## monoclinic Sc₆AsS₅ (C2/m), Ti substitutional on Sc (site 2 of 2), 4.17% Ti
r2SCAN results
unit cell dimension a: 6.432 angstrom
lattice parameter b: 11.13 angstrom
lattice parameter c: 6.424 angstrom
mean dopant-site bond length (CN = 6): 2.591 angstrom
ΔV_atom/V_atom: -0.515 %

## (1 1 0)-oriented monoclinic Ni₃Te₂Se₄ surface (C2/m), 10.8 Å film
HSE06 results
calculated electronic band gap: 0.00 eV

## post-perovskite magnesium metagermanate, Ga substitutional on Mg, 1 in 6
r2SCAN+SOC results
total magnetic moment per cell: 0.924 Bohr magnetons
largest local magnetic moment (spin contribution): 0.419 Bohr magnetons
largest magnitude of the atomic orbital moment μL: 0.002 Bohr magnetons

## (0 1 0)-oriented orthorhombic P₄N₆O surface (Pnnm), 3.4 Å film
HISS results
conduction band minimum below the vacuum level: 4.44 eV

## (0001)-oriented rhombohedral Ru₄Co surface (R3̄m), 10.6 Å film
PBEsol+DMFT results
highest long-lived on-site d-electron moment in the paramagnetic (PM) phase: 0.525 Bohr magnetons
instantaneous d-shell moment (maximum over sites): 1.607 Bohr magnetons
mass enhancement factor: 1.418

## Sc3BSn (Pm-3m), C substituting for B, 12.5% C
HSE06 results
calculated energy gap between occupied and unoccupied states: 0.000 eV

## TiCl₃ (titanium trichloride), sheet
HSE06 results
largest local magnetic moment (spin contribution): 0.897 Bohr magnetons

## cubic BaCa₃Pd (Pm3̄m), Cd substitutional on Pd, 1 in 8
AM05 results
DOS near EF (about ±0.4 eV): 0.931 states/eV per atom

## cubic Ba₂YPdO₆ (Fm3̄m), neutral Pd monovacancy, 40-atom cell, from the pure elements
PET-OMat-S (machine-learned potential) results
energy of formation: 7.86 eV

## PdAu3In2 (C2/m), (100) surface, 12.0 Å film
PBEsol results
average nearest-neighbor distance ⟨dNN⟩: 2.751 angstrom
film thickness (nucleus to nucleus): 11.30 angstrom
shortest interatomic distance: 2.646 angstrom

## tetragonal ScPt₂Zn (I4/mmm), neutral antisite Sc on the Pt sublattice, 32-atom cell, from the pure elements
r2SCAN results
energy of formation: 1.62 eV

## monoclinic Bi₄Sb₂Se₄Te₅ (Cm), sheet, 1 layer
LDA results
enthalpy of formation: -0.16 eV atom⁻¹